compound & system & theory & remark & result \\
\hline
rutile TiO2 with 2 Lu for Ti and 1 O vacancy in 12 formula units & lowest arrangement found, stress-free, space group Pm, the ideal rutile cell's axes a ≤ b & r²SCAN+rVV10 & not checked against measurements; the rutile cell can't hold a distortion that may lower it; the cell is polar, so this may be a frozen ferroelectric's response; undoped rutile TiO2 comes out much too soft; includes local shifts around the defects & polarization P from ionic displacements and formal charges 8.2 μC/cm² \\
bare C54-TiSi2(001) & MoCl5 adsorbed on a full inhibitor layer of pyridine (bound by pyridine → C5H4N* + H*; 3.8 per nm²), less one molecule per cell,, 1.57 nm² cell & r²SCAN+rVV10 & not checked against measurements; includes a rearrangement of the surface; the slab has a lower form & molecular adsorption energy (negative if bound) -4.21 eV \\
three-coordinated Si defect (2 × N, 1 × O neighbors) near the interface of Si(001) with Si₄O₅N₂ & 1.9 Å into the amorphous Si4O5N2 from interface 1, total charge 0, reaction: Si• + H2O → Si-OH + H & r²SCAN + transition-state theory with a kT/h prefactor & one path at one site in one model; an end point may not be fully relaxed; more than one step, with one saddle converged; not checked against measurements & zero-point-corrected log10 of the reverse reaction rate in s⁻¹ at 125 °C 5.0; zero-point-corrected log10 of the reverse reaction rate in s⁻¹ at 400 °C 8.5 \\
gas-phase dissociation Al(CH2Ph)Cl2⁻ → AlCl2⁻ + CH2Ph & - & ωB97M-V//ωB97X-D3(BJ) & not checked against measurements & ΔE of dissociation at 0 K 1.61 eV \\